Y2Pd12BiSb [I4/mmm] by MS-PBEl (remark: doubtful: it includes the strain energy of another functional's geometry) → ΔH_f -0.58 eV/atom
trigonal ordered Sr0.5Ca0.5O [P-3m1], P-3m1 order with 38% unlike pairs by MACE-MPA-0 (machine-learned potential) → ΔH_f -2.85 eV/atom
orthorhombic HfFeH [Pmma] by r2SCAN → ΔH_f -0.25 eV/atom
tetragonal Lu2GeTe [I-42d] by PBEsol → ΔH_f -0.47 eV/atom
orthorhombic Mg4Pd3Cu [Cmcm] by PET-MAD-S 1.6 (machine-learned potential) → ΔH_f -0.57 eV/atom
orthorhombic Mn14FeGa [Amm2] by SevenNet-0 (machine-learned potential) → ΔH_f 0.03 eV/atom
trigonal ordered GaSe0.75S0.25 [P3m1] by PET-OMat-S+D3(BJ) (machine-learned potential) → ΔH_f -0.59 eV/atom
RuNi3Ti3Al [R3m] by r2SCAN → ΔH_f -0.33 eV/atom
triclinic C18H4Cl4Sb4S4 [P-1] by rVV10 → ΔH_f 0.16 eV/atom
Ag4SeF2 [P21/m] by r²SCAN+D3(BJ) (remark: doubtful: it includes the strain energy of another functional's geometry) → ΔH_f -0.68 eV/atom
orthorhombic RuCrAs2 [Pmc21] by HSE06 (remark: doubtful: it includes the strain energy of another functional's geometry) → ΔH_f -0.37 eV/atom
trigonal MoTa2Se3Te3 [P3m1] by HSE06 (remark: doubtful: it includes the strain energy of another functional's geometry) → ΔH_f -0.54 eV/atom